{"compound": "wurtzite GaN", "space_group": "P6_3mc, hexagonal", "system": "B–N defect pair (B_Ga–N_i), charge state -1", "method": "r²SCAN", "remark": "such values missed their lab check", "initial-state N 1s binding-energy shift from the perfect crystal (one atom 0.7 Å from the defect's centre) [eV]": -1.47, "initial-state N 1s binding-energy shift from the perfect crystal (one atom 1.8 Å from the defect's centre) [eV]": -0.95, "initial-state N 1s binding-energy shift from the perfect crystal (one atom 2.0 Å from the defect's centre) [eV]": -0.16, "initial-state N 1s binding-energy shift from the perfect crystal (mean over 2 atoms 2.1 Å from the defect's centre) [eV]": -0.30, "initial-state N 1s binding-energy shift from the perfect crystal (mean over 2 atoms 3.3 Å from the defect's centre) [eV]": -0.63}
{"compound": "amorphous InGaZnO4 of low density (5.24 g/cm³)", "system": "O atom (bonded to 2 In and 1 Zn; 2.67 Å from the defect) at an O vacancy (charge 0; the missing O was bonded to 3 In and 1 Zn; nearest metals In at 1.5 Å, In at 2.0 Å, Zn at 2.8 Å, In at 2.8 Å and In at 3.3 Å)", "method": "r²SCAN", "remark": "not checked against measurements; a learned potential made the glass; with the core hole its sign may differ", "initial-state O 1s binding-energy shift (relative to its element's mean in the defect-free film) [eV]": -0.54, "initial-state O 1s binding-energy shift (relative to the same atom without the defect) [eV]": -0.21}
{"compound": "the gas-phase dissociation SiMe3(nPr)⁺ → SiMe3 + nPr⁺ (rearranged)", "method": "ωB97M-V//ωB97X-D3(BJ)", "remark": "not checked against measurements", "dissociation energy at 0 K [eV]": 2.17}
{"compound": "Ta(NMe2)5 adsorbed on Mo(110), with half a layer of O in threefold hollows (2×1)", "system": "adsorbed as the whole molecule, 0.89 per square nanometre", "method": "rev-vdW-DF2", "remark": "not checked against measurements; at best metastable, as a reacted form is lower in r2SCAN+rVV10", "adsorption energy (negative if bound) [eV]": -1.21}
{"compound": "Si(110) with adsorbed H covering the rest of the surface", "system": "band of the Si-H stretch of SiH bonded to Ge and two Si (one mode per cell) at the reacting site after the step Cl* + H* → HCl(g) (at two bonded surface atoms (Si-Cl and Ge-H)), computational cell 1.3 nm² in area", "method": "rev-vdW-DF2", "remark": "the product may have lower forms", "mean length of the stretching bonds [Å]": 1.511}
{"compound": "the reaction AlH2* → AlH* + H* on W(110)", "method": "harmonic transition-state theory on optB88-vdW//rev-vdW-DF2", "remark": "the same calculation in rev-vdW-DF2 missed its lab check on barriers", "log10 of the forward rate constant in s⁻¹ (200 °C)": 12.3, "log10 of the forward rate constant in s⁻¹ (300 °C)": 12.5, "log10 of the forward rate constant in s⁻¹ (400 °C)": 12.6, "log10 of the backward rate constant in s⁻¹ (300 °C, per site at unit coverages)": 11.7}
{"compound": "amorphous In-Ga-Zn oxide (In:Ga:Zn = 1:1:4)", "system": "O atom (neighbours Ga at 1.82 Å (which has 4 O), Zn at 1.94 Å (4 O), Zn at 2.08 Å (5 O)), defect-free, quenched sample 1", "method": "LAK ΔSCF on r²SCAN geometries", "remark": "not checked against measurements; a learned potential made the glass", "core-level O 1s binding-energy shift (relative to its element's mean in the defect-free film) [eV]": -0.17}
{"compound": "clean (0001) facet of Ru", "system": "reaction [C5HF6O2]* + HfCp(NMe2)3 → NMe2* + [C5HF6O2]Hf(C5H5)(NMe2)2* (HfCp(NMe2)3 = (cyclopentadienyl)tris(dimethylamido)hafnium) at a full inhibitor layer of hexafluoroacetylacetone (enol) (bound by Hhfac → C5HO2F6* + ½ H2; 2.5 per nm²), 10 Pa gas pressure, 1.57 nm² cell", "method": "transition-state theory on optB88-vdW//r²SCAN+rVV10", "remark": "not checked against measurements; from a constrained structure, not a true saddle; with estimated vibrations", "log10 of the rate constant of the reaction from the adsorbed state in s⁻¹ (250 °C)": -28.2}
{"compound": "a-Si3N4 with 4.3 NH2/nm² and 4.3 NH/nm²", "system": "reaction toluidine → C7H8N* + H* (by N-H scission, opening one of the surface's Si-N bonds; toluidine = p-toluidine), 10 Pa gas pressure, 1.16 nm² cell", "method": "transition-state theory on ωB97M-V//r²SCAN+rVV10", "remark": "r2SCAN+rVV10 missed its lab check on sticking probabilities; its edge-sharing tetrahedra may be unusually reactive; one patch of a glass that a learned potential made; the slab has a lower form", "Arrhenius activation energy of the reaction from the adsorbed state (250 °C) [eV]": 1.59, "log10 of the rate constant of the reaction from the adsorbed state in s⁻¹ (250 °C)": -3.3, "log10 of the reverse rate constant in s⁻¹ (250 °C)": -6.4, "log10 of the reaction probability per collision (250 °C)": -13.3}
{"compound": "reaction MoF* + H* → Mo* + HF* on Si-terminated Mo5Si3(110)", "method": "RPBE//rev-vdW-DF2", "remark": "this method puts whole depositions too far uphill", "reaction energy (each species adsorbed separately) [eV]": 2.21}
{"compound": "amorphous mixed oxide of indium, gallium and zinc in the atomic proportions 10:1:1", "system": "In atom (bonded to 6 O; 3.54 Å from the defect) at an O vacancy (charge +2; the missing O was bonded to 4 In; nearest metals In at 2.3 Å, In at 2.4 Å, In at 2.4 Å, In at 2.8 Å and In at 3.4 Å)", "method": "r²SCAN", "remark": "not checked against measurements; a learned potential made the glass; without the cell's charged background, about 0.2 eV higher per unit of positive charge; with the core hole its sign may differ", "initial-state In 1s binding-energy shift (relative to its element's mean in the defect-free film) [eV]": 0.27, "initial-state In 1s binding-energy shift (relative to the same atom without the defect) [eV]": 0.15}
{"compound": "a-SiO2 in the dried state (surface concentration of free OH: 1.4/nm²) with Si sites that are strained and exposed", "system": "reaction C4H9S* → C4H8 + SH* at a full inhibitor layer of butanethiol (bound by BuSH → C4H9S* + H*; 0.7 per nm²), 1.45 nm² of surface per supercell", "method": "rev-vdW-DF2//r²SCAN+rVV10", "remark": "r2SCAN+rVV10 missed its lab check on layers' densities and losses; one patch of a glass that a learned potential made; the slab has a lower form", "activation barrier [eV]": 2.29, "reaction energy (to the adsorbed products) [eV]": 0.84, "reaction energy (to the separated products) [eV]": 1.23, "desorption energy of the gaseous product [eV]": 0.39}